DFT (PBEsol) gives monoclinic BiSbSe₃ in #8 (remark: doubtful) a directionally averaged hole effective mass (harmonic mean) of 0.293 m0.
DFT (PBEsol) gives monoclinic BaZrPbO₅ in #15 (-0.5% biaxial strain in the (100) plane) a directionally averaged hole effective mass (harmonic mean) of 0.678 m0, a strain energy of 0.663 meV atom⁻¹ and a mean in-plane stress σ_∥ (positive = tensile) of -0.983 GPa.